First-principles data

With r2SCANh, we obtain for orthorhombic TaLu3O7 (space group Pnma, orthorhombic) an E_f of -3.67 eV atom⁻¹.
With r2SCAN+rVV10, we obtain for tetragonal La2BaTe4 (space group I-42d, tetragonal) (no spin) an E_f of -1.96 eV atom⁻¹.
Calculations on triclinic IrCuLa2O6 (space group P-1, triclinic) with r2SCAN+rVV10 yield an E_f of -2.34 eV atom⁻¹.
With HSE06, we obtain for monoclinic BiLu2OF7 (space group Cm, monoclinic) an E_f of -3.50 eV atom⁻¹.
Calculations on orthorhombic Ni3B4 (space group Immm, orthorhombic) with r²SCAN yield an E_f of -0.06 eV atom⁻¹.
With r2SCAN+rVV10, we obtain for tetragonal ZnLiAs (space group P4/nmm, tetragonal) an E_f of -0.54 eV atom⁻¹.
With r²SCAN, we obtain for La2ZnSb4 (space group I-4m2) an E_f of -0.93 eV atom⁻¹.
With r²SCAN, we obtain for tetragonal TiFeCu2S4 (space group P-42m, tetragonal) an E_f of -0.81 eV atom⁻¹.
With r2SCAN+U, we obtain for CoZrF6 (space group P-1) an E_f of -3.40 eV atom⁻¹.
With r²SCAN, we obtain for orthorhombic AlLuO3 (space group Imma, orthorhombic) an E_f of -3.56 eV atom⁻¹.
With r2SCAN+U, we obtain for orthorhombic FeKBr3 (space group Pnma, orthorhombic) an E_f of -1.32 eV atom⁻¹.
With r²SCAN, we obtain for orthorhombic Sn3Pd (space group Cmce, orthorhombic) an E_f of -0.20 eV atom⁻¹.
With r²SCAN, we obtain for monoclinic CrSiO4H (space group Pm, monoclinic) an E_f of -2.27 eV atom⁻¹.
Calculations on tetragonal AuKI2 (space group I4/mcm, tetragonal) with r²SCAN yield an E_f of -0.87 eV atom⁻¹.
With r²SCAN, we obtain for tetragonal Ga5Co2Mn (space group P42/mmc, tetragonal) an E_f of 0.14 eV atom⁻¹.
Calculations on monoclinic AgNaCO3 (space group C2/m, monoclinic) with r²SCAN yield an E_f of -1.36 eV atom⁻¹.
Calculations on monoclinic PtCu2Y2Ba3O10 (space group C2/m, monoclinic) with r²SCAN yield an E_f of -2.41 eV atom⁻¹.
With r²SCAN, we obtain for rhombohedral YbNaS2 (space group R-3m, rhombohedral) an E_f of -1.90 eV atom⁻¹.
With r²SCAN, we obtain for orthorhombic ReCaB4 (space group Cmmm, orthorhombic) an E_f of -0.44 eV atom⁻¹.
Calculations on cubic NiCoMnLi (space group F-43m, cubic) with PBE yield an E_f of 0.11 eV atom⁻¹.
With PBE, we obtain for orthorhombic CrCs2Br4 (space group Cmce, orthorhombic) an E_f of -1.35 eV atom⁻¹.
With r²SCAN, we obtain for Np2AgAu3Ge4 (space group P-4m2) an E_f of -0.40 eV atom⁻¹.
Calculations on orthorhombic NaOH (space group Cmc21, orthorhombic) with PBE yield an E_f of -1.32 eV atom⁻¹. Experimentally, NaOH (Cmcm) has a formation enthalpy of -425.61 kJ/mol (298.15 K).
With r2SCAN+U+rVV10, we obtain for monoclinic CoB2O3F2 (space group Cm, monoclinic) an E_f of -2.50 eV atom⁻¹.
Calculations on orthorhombic CaScO4N (space group Cmm2, orthorhombic) with HSE06 yield an E_f of -2.17 eV atom⁻¹.
With r²SCAN, we obtain for AgBPO2F5 (space group P1) an E_f of -2.46 eV atom⁻¹.
Calculations on hexagonal GaNiFe (space group P63/mmc, hexagonal) with r²SCAN yield an E_f of -0.20 eV atom⁻¹.
Calculations on Fr3Ra2SbBr4 (space group R-3m) with r2SCAN+rVV10 yield an E_f of -1.83 eV atom⁻¹.
Calculations on tetragonal MoBe2ZnN4 (space group I-4, tetragonal) with r2SCAN+rVV10 yield an E_f of -0.73 eV atom⁻¹.
With PBE, we obtain for orthorhombic Al6Cu3Ce (space group Amm2, orthorhombic) an E_f of -0.24 eV atom⁻¹.
Calculations on monoclinic SbCH3Cl2 (space group P21/m, monoclinic) with r2SCAN+rVV10 yield an E_f of -0.49 eV atom⁻¹.
Calculations on monoclinic Mn7NiO12 (space group C2/c, monoclinic) with r2SCAN+U yield an E_f of -1.93 eV atom⁻¹.